DFT results

When C$_{2}$Si$_{3}$ in Cm, No. 8 is calculated with GFN1-xTB (tight binding), the density of states within about 0.4 eV of the Fermi level is 0.053 states/eV per atom.
We ran DFT-PBEsol on the point defect Zn$_\text{Ga}$ in A15 GaNb$_{3}$ (1 out of 8) and found that its lattice constant a is 5.114 Å, its mean distance from the doped site to its 12 nearest neighbours is 2.864 Å and its change in volume per atom is -0.091 %.